NbNiGe in P4/nmm (on the lattice of ZrNiGe) was studied in DFT (r2SCAN), where its average nearest-neighbor distance equals 2.549 Å and its average distance from the Nb site to its 9 nearest neighbors equals 2.826 Å.

Hf3S2SeTe3 in R3 (-3% biaxial (0001) strain at constant perpendicular cell length) was studied in r²SCAN+D3(BJ), where its average nearest-neighbor distance equals 2.641 Å, its d_min(Hf–first shell) equals 2.515 Å and its largest Hf–ligand distance in the first coordination shell equals 2.868 Å.

Within DFT (r2SCAN), TaMoZn4 in F-43m (on the lattice of ZrMoZn4) is found to have an average nearest-neighbor distance of 2.651 Å and an average distance from the Ta site to its 16 nearest neighbors of 2.978 Å.

In4SSe in C2/m (+2% biaxial strain in the (001) plane, other dimensions held) was studied in DFT (r2SCAN), where its average nearest-neighbor distance equals 2.887 Å, its d_min(Se–first shell) equals 2.949 Å and its largest Se–ligand distance in the first coordination shell equals 2.974 Å.

RbKPdBr4 in Pmmm (+1.12% shear deformation between [001] and [100]) was studied in DFT (r2SCAN), where its average nearest-neighbor distance equals 2.745 Å, its d_min(Rb–first shell) equals 3.500 Å and its largest Rb–ligand distance in the first coordination shell equals 3.524 Å.

ordered Sc0.5Al0.5N in P3m1 (uniaxial ε_[11-20] = -2.25%, ε⊥ = 0) was studied in DFT (r2SCAN), where its average nearest-neighbor distance equals 1.925 Å, its d_min(Sc–first shell) equals 2.011 Å and its largest Sc–ligand distance in the first coordination shell equals 2.148 Å.

MgSnBi2 in I-42d (lattice parameters set to MgSnSb2 values) was studied in DFT (r2SCAN), where its average nearest-neighbor distance equals 2.812 Å and its average distance from the Bi site to its 4 nearest neighbors equals 2.828 Å.

LiSeSbS in Pm (+3% shear deformation between [001] and [010]) was studied in DFT (PBEsol), where its average nearest-neighbor distance equals 2.545 Å, its d_min(Sb–first shell) equals 2.387 Å and its largest Sb–ligand distance in the first coordination shell equals 2.387 Å.

Be2Hg4TeSe5 in Cm (-4.5% biaxial (001) strain at constant perpendicular cell length) was studied in hybrid DFT (HSE06), where its average nearest-neighbor distance equals 2.317 Å, its d_min(Te–first shell) equals 2.365 Å and its largest Te–ligand distance in the first coordination shell equals 2.718 Å.

TiGaSi in Cmcm (+2.4% biaxial (001) strain at constant perpendicular cell length) was studied in DFT (r2SCAN), where its average nearest-neighbor distance equals 2.570 Å, its d_min(Ga–first shell) equals 2.600 Å and its largest Ga–ligand distance in the first coordination shell equals 3.225 Å.

La2PdZnAs2O2 in P-4m2 (+2.4% biaxial strain in the (110) plane, other dimensions held) was studied in DFT (r2SCAN), where its average nearest-neighbor distance equals 2.482 Å, its d_min(As–first shell) equals 2.561 Å and its largest As–ligand distance in the first coordination shell equals 2.561 Å.

Within DFT (r2SCAN), ordered Cs0.25K0.75H in I4/mmm (+2.4% biaxial (001) strain at constant perpendicular cell length) is found to have an average nearest-neighbor distance of 2.857 Å, a d_min(Cs–first shell) of 3.029 Å and a largest Cs–ligand distance in the first coordination shell of 3.112 Å.

Within DFT (r2SCAN), MoPt3Al2 in P4/mmm (lattice parameters set to MoRu3Al2 values) is found to have an average nearest-neighbor distance of 2.566 Å and an average distance from the Pt site to its 8 nearest neighbors of 2.618 Å.

Sc2C in P-3m1 (+1% biaxial (0001) strain at constant perpendicular cell length) was studied in DFT (r2SCAN), where its average nearest-neighbor distance equals 2.292 Å, its d_min(C–first shell) equals 2.292 Å and its largest C–ligand distance in the first coordination shell equals 2.292 Å.

Within DFT (r2SCAN), SrZnO2 in R-3m (+2% biaxial (10-10) strain at constant perpendicular cell length) is found to have an average nearest-neighbor distance of 1.956 Å, a d_min(Sr–first shell) of 2.557 Å and a largest Sr–ligand distance in the first coordination shell of 2.573 Å.

InVO4 in I41/a (lattice parameters set to ScVO4 values) was studied in DFT (r2SCAN), where its average nearest-neighbor distance equals 1.799 Å and its average distance from the In site to its 8 nearest neighbors equals 2.237 Å.